Calculated properties

PBEsol run on Ca2In8Ga in P4/mmm, neutral vacancy on the indium sublattice (site 2 of 3), vs. pure elements, 33 atoms/cell (remark: doubtful: it relaxed to a cell whose proportions differ from the given one's by over 8%) finished: defect formation energy = 0.88 eV
r2SCAN run on ZrInSn in Cmcm, (001) surface plane, 4.2 Å thick (remark: doubtful) finished: density of states within about 0.2 eV of the Fermi level = 0.336 states/eV per atom
PBEsol run on Tl4InI5 in Immm, (010) surface plane, 10.3 Å thick finished: surface energy = 0.10 J/m²
r2SCAN run on La2Sc4As2S in Cm finished: volume = 24.2 Å³ per atom
HSE06 run on Rb3LiAg2Bi2 in Pm (remark: doubtful: the differences between the cells may be largely numerical noise or rounding) finished: lattice constant a = 7.078 Å
PBEsol run on Ca2CuF8 in C2/m, (100) surface, 8.9 Å film finished: electron affinity = 6.84 eV
LDA run on BaSrNiF6 in P3m1 finished: net moment = 0.22 μB per atom
r2SCAN run on MgHg2ZnTe4 in R3m finished: hole mass (harmonic mean over directions) = 0.105 m_e
r2SCANh run on ZnWO4 (zinc tungstate) in P2/c finished: calculated widest gap near the Fermi level = 4.214 eV, calculated gap between filled and empty levels = 4.214 eV
PBEsol run on rutile manganese dioxide, neutral vacancy on the oxygen sublattice, cell size N_atoms = 24 finished: density of states within about 0.4 eV of the Fermi level = 0.333 states/eV per atom, spin polarisation near the Fermi level = -2.17 %, net spin moment of the cell = 0.166 μB, largest spin moment on one atom = 2.599 μB
r2SCAN run on PtZn2Al in P6_3/mmc, neutral vacancy on the aluminum sublattice, vs. pure elements, 32 atoms/cell (remark: doubtful) finished: defect formation energy = 1.73 eV
r2SCAN run on TaMo4CN4 in P3m1, oxygen substituting for carbon, 1 of 4 replaced finished: substitution energy = -0.41 eV